Simulation summary

At the rev-vdW-DF2 level, the band of the Si-O stretch of OH bonded to Si (mixed with the motion of the slab's own bonds; the lower in wavenumber of 2 such; one mode per cell) at the reacting site after the step O-H* + O-HfI3* → (O)2HfI2* + HI (earlier: HfI4 binds at O-H and loses I as HI) on a-SiO₂ with 4.1 surface OH sites per nm² (A_cell = 1.5 nm²) (remark: such values missed their lab check in r2SCAN+rVV10; one small patch, and a learned potential made the glass; the product may have lower forms) shows a harmonic wavenumber of 923 cm-1.